DFT results

1. Ca1 In9 Sc2 (#123), neutral point defect $\mathrm{Va_{In}}$ (site 2 of 4), 24-atom cell, from the pure elements: PET-OMAD-S (machine-learned potential) formation energy 1.00 eV
2. TaPt4Zn3 (P4/mmm), neutral Pt vacancy (next to 4 Pt, 4 Ta and 4 Zn), 32-atom cell, from the pure elements: optB88-vdW (remark: doubtful: it includes the strain energy of another functional's geometry) formation energy 2.28 eV
3. TiRhPdCu (Pmmm), neutral Pd-on-Ti antisite, 32-atom cell, from the pure elements: r²SCAN+SOC (remark: doubtful: it includes the strain energy of another functional's geometry) formation energy 2.32 eV
4. Al3 N1 P2 (#115), neutral point defect $\mathrm{N_{P}}$ (site 1 of 3), 48-atom cell, from the pure elements: r²SCAN+D4 (remark: doubtful: it includes the strain energy of another functional's geometry) formation energy -1.05 eV